formula  case  theory  remark  solution energy (taking up bixbyite Sc2O3 and giving off β-Ga2O3) [eV per Sc]  change in vacuum-level discontinuity on dopant incorporation (surface near the dopants minus remote surface) [eV]
a free-standing (100) film of 6 cation layers cut from β (C2/m) Ga2O3  indexed on a 12.2 × 3.0 × 5.8 Å cell, 2×1 cell, bare, doped with 1 Sc for Ga per 35 Å² cell, dopants in the second cation layer  LDA on r2SCAN+rVV10 geometries  not checked against measurements  0.285  -0.17